DFT results

formula, space group, case, theory, remark, result
cubic ordered AlSb₀.₇₅As₀.₂₅, P4̄3m, "point defect Pᵢ, atomically ordered alloy", r2SCAN+rVV10 with HSE06 band edges, "a lower state may be missing; spin-orbit coupling matters here, and is left out", trap level Et − Ev (+/-) 0.61 eV; trap depth Ec − Et (+/-) 0.81 eV
alpha-Al₂O₃, R3̄c, "(Va(O) + C(Al)) complex, M_tot = 0 μ_B at q = +3, M_tot = 1 μ_B at q = +2, metastable state at q = +3", HSE, one charge is never the lowest (negative U), trap level Et − Ev (3+/2+) 3.33 eV; trap depth Ec − Et (3+/2+) 4.78 eV
baddeleyite-type HfO₂, -, point defect Ag(Hf), r2SCAN with HSE06 band edges, less sure for a partly filled d or f shell; a charge may not be stable; the host's gap may be too narrow, trap level Et − Ev (+/0) 1.09 eV; trap depth Ec − Et (+/0) 4.59 eV; trap level Et − Ev (0/-) 1.12 eV; trap depth Ec − Et (0/-) 4.57 eV
OH on S's site in free-standing monolayer SnS (puckered), -, -, dielectric-dependent range-separated hybrid r2SCAN, one charge is never the lowest in HSE06 (negative U); such values missed their lab check, trap level Et − Ev (+/0) 1.94 eV; trap depth Ec − Et (+/0) 1.14 eV; vacuum-aligned ε(+1/0) -3.73 eV; trap level Et − Ev (0/-) 1.87 eV; trap depth Ec − Et (0/-) 1.21 eV; vacuum-aligned ε(0/-1) -3.80 eV